Calculated properties

compound & space group & case & theory & remark & result \\
\hline
NaBi(CO3)2 & Pmc21 & - & HSE06 & - & computed VBM–CBM gap 5.09 eV \\
CaDyTiNbO4N2 & Pc & - & HSE06 & 4f levels left out & computed VBM–CBM gap 2.68 eV \\
zirconium dodecaboride & Fm-3m & - & r2SCAN, with independent particles & - & imaginary part of the film's refractive index at 365 nm 1.71; thin-film refractive index (n) at λ = 365 nm 2.82 \\
MgHgSi2As4 & I-4 & - & r2SCAN & - & D_calc 5.09 g/cm³; ΔE vs. competing phases 17 meV per atom; cohesion energy 3.11 eV per atom \\
Nb3Sb3O13 & Cm & - & HSE06 & - & computed VBM–CBM gap 3.95 eV \\
AgCdSbSe4 & I-4 & - & r2SCAN+rVV10 & - & bulk modulus K 34 GPa \\
CePd6O8 & Cmmm & - & r2SCAN & the magnetic order is undecided & net spin moment 0.01 μ_B/atom \\
Tl2InGaTe4 (thallium indium gallium telluride) & P4/nbm & temperature: 600, carriers: electrons, doping: 19 & AMSET, without screening, in r2SCAN with spin-orbit coupling & - & n-type carrier mobility at 600 K computed with AMSET 30 cm2/V·s; Seebeck coefficient calculated with AMSET at 600 K and an electron concentration of 10¹⁹ cm⁻³ -366 μV K⁻¹; AMSET-calculated power factor (PF) at 600 K, maximised over electron concentration 16.0 μW/(cm K²) \\
Bi3Ni2MnO3(PO4)3 & P-1 & temperature: 300 & Boltzmann equation in r2SCAN+U & without scattering by spins & mean phonon thermal conductivity κ_ph at 300 K calculated using r2SCAN with a Hubbard U correction 3.00 W/m-K; smallest principal value of the lattice thermal conductivity tensor at 300 K from the Boltzmann transport equation with r²SCAN+U 2.36 W/m-K; κ_L,max/κ_L,min at 300 K from the r²SCAN+U phonon BTE 1.46 \\
SiAsH & R3m & - & HSE06+D3 & - & net spin moment 0.00 μ_B/atom \\
Sm6Ni15As10 & P63/m & - & r2SCAN+rVV10 & 4f moments left out & net spin moment 0.00 μ_B/atom \\
yttrium oxide fluoride & P4/nmm & temperature: 300, grain: 20 & Boltzmann equation in PET-MAD, on a structure that the potential relaxed and DFT didn't & - & mean phonon thermal conductivity κ_ph at 300 K and 20 nm grain size from the Boltzmann transport equation with a machine-learned interatomic potential 4.13 W/m-K \\
Mg3BiSb5 (magnesium bismuth antimonide) & I212121 & - & r2SCAN+rVV10 & - & G-modulus 13 GPa; elastic modulus 34 GPa \\
GeNb2O6 & C2/c & - & G0W0 from r2SCAN, before the exciton & - & computed G₀W₀ quasiparticle gap (excitonic effects neglected) 3.24 eV \\
Ag2CuSbTe4 & I-42m & - & r2SCAN+rVV10 & - & G-modulus 12 GPa; elastic modulus 33 GPa \\
BaCaMg4Bi4 intermetallic & P-3m1 & (01-12) surface & r2SCAN & - & ionization energy 3.93 eV \\
CsRbAl6Ge2Sb4 & Pm & - & HSE06 & - & computed E_g^dir 0.61 eV; computed E_gap with SO coupling 0.30 eV; D_calc 4.00 g/cm³; ΔE vs. competing phases 28 meV per atom \\
PbGd2S4 (lead gadolinium sulfide) & I-42d & wavelength: 193 & HSE06 & - & 193 nm refractive index calculated with the HSE06 hybrid functional 2.01; optical birefringence at a wavelength of 193 nm based on the HSE06 electronic structure 0.198 \\
scandium orthoniobate & I41md & - & r2SCAN, of the electrons alone, at long wavelengths & - & linear birefringence 0.069; RI 2.281 \\
Ra3Ba3IrAu intermetallic & R3 & - & r2SCAN & - & bulk modulus K 10 GPa \\
GaAlSb2 (gallium aluminum antimonide) & P-4m2 & - & r2SCAN+rVV10 with independent particles and HSE06's gap, where absorption reaches 1 per μm & by direct transitions alone, 0.22 eV above the indirect gap & threshold energy hν for an absorption coefficient of 1 per micron 1.32 eV \\
Mg2Al3CrS8 (magnesium aluminum chromium sulfide) & R-3m & - & Boltzmann equation in the hybrid HSE06 & without scattering by spins & κ_L anisotropy (max/min) at 300 K from the HSE06 phonon BTE 1.17; lowest directional lattice thermal conductivity at 300 K from the Boltzmann transport equation with HSE06 12.08 W/m-K; κ_l,avg (HSE06, T = 300 K) 12.74 W/m-K \\
Cd2AuGaTe4 & I-42m & temperature: 600, bands: hse06, carriers: holes, doping: 19 & strained cells' levels (r2SCAN, without spin-orbit coupling) & - & DP constant for holes 2.3 eV \\
WFe2B2 & P42/mnm & - & r2SCAN, with independent particles & - & imaginary part of the film's refractive index at 193 nm 2.22; thin-film refractive index (n) at λ = 193 nm 1.96; layer thickness d (OD = 3, λ = 193 nm) 48 nm \\